Calculated properties

When the (311) facet of murdochite-type Ni6MnO8 in Fm-3m is calculated with the study of adsorption in HSE06+D4 (starting from r2SCAN's structures), the HSE06-D4 adsorption energy of OH is -0.44 eV.

We ran the study of adsorption in HSE06+D4 (starting from r2SCAN's structures) on the (130) facet of orthorhombic Ti3S in Cmcm and found that its HSE06-D4 adsorption energy of OH is -2.59 eV, its energy change on chlorine adsorption using the HSE06 hybrid functional with Grimme's D4 dispersion is -3.02 eV and its HSE06-D4 adsorption energy of Cl relative to that of OH is -0.43 eV.

We ran the study of adsorption in HSE06+D4 (starting from r2SCAN's structures) on the (100) facet of monoclinic GaV3O9 in C2/c and found that its HSE06-D4 adsorption energy of OH is 1.29 eV.

When the (001) facet of scheelite-type BaWO4 in I4_1/a is calculated with the study of adsorption in HSE06+D4 (starting from r2SCAN's structures), the HSE06-D4 adsorption energy of OH is 2.18 eV.

We ran the study of adsorption in HSE06+D4 (starting from r2SCAN's structures) on the (001) facet of triclinic WTe3O12 in P-1 and found that its HSE06-D4 adsorption energy of OH is 1.79 eV.

We ran the study of adsorption in HSE06+D4 (starting from r2SCAN's structures) on the (100) facet of MgAl2O4 spinel in Fd-3m and found that its HSE06-D4 adsorption energy of OH is 1.90 eV.

When the (001) surface of Na2Sm2Ti3O10 in I4/mmm is calculated with the study of adsorption in HSE06+D4 (starting from r2SCAN's structures), the HSE06-D4 adsorption energy of OH is 2.259 eV.

We ran the study of adsorption in HSE06+D4 (starting from r2SCAN's structures) on the (010) facet of monoclinic LuYO2(O2) in Cm and found that its HSE06-D4 adsorption energy of OH is 0.35 eV.

We ran the study of adsorption in HSE06+D4 (starting from r2SCAN's structures) on the (110) facet of tetragonal Cu2CdO4 in I4_1/a (slab: large) and found that its HSE06-D4 adsorption energy of OH is 0.71 eV.

We ran the study of adsorption in HSE06+D4 (starting from r2SCAN's structures) on the (100) facet of monoclinic PrNi3Sb2 in C2/m and found that its HSE06-D4 adsorption energy of OH is -1.46 eV, its energy change on chlorine adsorption using the HSE06 hybrid functional with Grimme's D4 dispersion is -2.40 eV and its HSE06-D4 adsorption energy of Cl relative to that of OH is -0.94 eV.